Calculated properties

When an N atom (in C4H12N, which has no bond to the surface; bonded to 2 H and 2 C; donating 2 H bonds to O) of reacted HNEt2 (turned into C4H12N (with H from the slab, with no bond to the surface)) on α-quartz SiO$_{2}$(0001) with a geminal silanol surface concentration of 9.7 × 10¹⁴ cm⁻² (coverage 0.70 per nm²) is calculated with r2SCAN ΔSCF on r2SCAN+rVV10 geometries (remark: not checked against measurements; other products may be lower), the core-level N 1s binding-energy shift (relative to N bonded to H and 2 C in gaseous HNEt2) is 2.25 eV, the initial-state part of the N 1s shift (relative to N bonded to H and 2 C in gaseous HNEt2) is 3.15 eV and the final-state (screening) part of the N 1s shift (relative to N bonded to H and 2 C in gaseous HNEt2) is -0.90 eV.

When Zn on Ga's site next to interstitial Li in wurtzite GaN (P63mc) (charge 0, atom: N with 1 Li at 1.93 Å, 3 Ga at 1.93 to 1.95 Å and 1 Zn at 2.11 Å, 1.9 Å from the defect) is calculated with r2SCAN ΔSCF (remark: such values missed their lab check), the core-level N 1s binding-energy shift (relative to the perfect crystal) is -0.26 eV, the initial-state part of the N 1s shift (relative to the perfect crystal) is -0.23 eV and the final-state (screening) part of the N 1s shift (relative to the perfect crystal) is -0.03 eV.

We ran PBEsol ΔSCF on r2SCAN+rVV10 geometries on an N atom (bonded to 2 C and Hf, and to Si of the surface; one of 2 alike) of intact adsorbed HfCp(NMe2)3 on bare β-Si3N4(0001) (coverage 0.67 per nm²) (remark: not checked against measurements; the surface is metastable, as it has a lower form; partly dissociated, with a bond stretched by over 18%; at best metastable, as a reacted form is lower) and found that its core-level N 1s binding-energy shift (relative to N bonded to 2 C and Hf in gaseous HfCp(NMe2)3, a mean over 3 such atoms) is 1.83 eV.

When an N atom (bonded to 2 C and Zr; one of 2 alike) of intact adsorbed Zr(NEtMe)4 on bare monoclinic ZrO2(-111) (coverage 0.75 per nm²) is calculated with r2SCAN ΔSCF on r2SCAN+rVV10 geometries (remark: not checked against measurements), the core-level N 1s binding-energy shift (relative to N bonded to 2 C and Zr in gaseous Zr(NEtMe)4) is -0.49 eV, the initial-state part of the N 1s shift (relative to N bonded to 2 C and Zr in gaseous Zr(NEtMe)4) is 0.46 eV and the final-state (screening) part of the N 1s shift (relative to N bonded to 2 C and Zr in gaseous Zr(NEtMe)4) is -0.95 eV.

We ran PBEsol ΔSCF on r2SCAN+rVV10 geometries on an N atom (bonded to 2 C and Si) of intact adsorbed SiH2(NMe2)2 on clean Mo(110) (coverage 0.89 per nm²) (remark: not checked against measurements) and found that its core-level N 1s binding-energy shift (relative to N bonded to 2 C and Si in gaseous SiH2(NMe2)2, after adding the adsorbate-free surface's work function) is -0.89 eV.

We ran RPBE ΔSCF on r2SCAN+rVV10 geometries on an N atom (bonded to H, C and Si, and to Si of the surface) of intact adsorbed SiH2(NHtBu)2 on bare NiSi (010) substrate (Pnma axes, b < a, c) (coverage 0.44 per nm²) (remark: not checked against measurements; the thin slab distorts; the surface is metastable, as it has a lower form) and found that its core-level N 1s binding-energy shift (relative to N bonded to H, C and Si in gaseous SiH2(NHtBu)2, after adding the adsorbate-free surface's work function) is 0.44 eV.

When an N atom (bonded to 2 Si at 1.61 to 1.64 Å with an angle of 117°; 0.0 Å from the defect's centre; 4.4 Å into the amorphous Si3N4 from the interface) at an N dangling bond (backed by two Si) (charge -1; 4.4 Å into the amorphous Si3N4 from the interface) in a stack of SiO$_{2}$/Si$_{3}$N$_{4}$ stack is calculated with HSE06 ΔSCF (remark: atoms' shifts narrowly missed their lab check; one small model of the interface), the core-level N 1s binding-energy shift (relative to the same atom without the defect) is -2.92 eV.

We ran RPBE ΔSCF on r2SCAN+rVV10 geometries on an N atom (in C6H14NSi; bonded to 2 C and Si) of reacted SiH3(NiPr2) (split into C6H14NSi (on Pd) and 3 × H (on Pd)) on bare Pd(111) (coverage 0.95 per nm²) (remark: not checked against measurements; other products may be lower) and found that its core-level N 1s binding-energy shift (relative to N bonded to 2 C and Si in gaseous SiH3(NiPr2), after adding the adsorbate-free surface's work function) is -0.51 eV.

When an N atom (in C4H13N2Si; bonded to 2 C and Si) of the adsorbed product of the step O-H* + SiH(NMe2)3 → O-SiH(NMe2)2* + HNMe2 on hydroxylated ($\bar{1}$11) surface of monoclinic HfO$_{2}$ (2.3 terminal OH/nm², 2.3 bridging OH/nm², 2.3 H$_{2}$O/nm²) (coverage 0.76 per nm²) is calculated with PBEsol ΔSCF on r2SCAN+rVV10 geometries (remark: not checked against measurements; the product may have lower forms), the core-level N 1s binding-energy shift (relative to N bonded to 2 C and Si in gaseous SiH(NMe2)3) is -0.28 eV.